r²SCAN+rVV10 run on rubidium sodium platinum carbide (RbNaPtC₂) [#164] finished: ΔH_f = -0.04 eV per atom
r²SCAN+U run on Li2V(PO4)F [C2/c] finished: ΔH_f = -2.63 eV per atom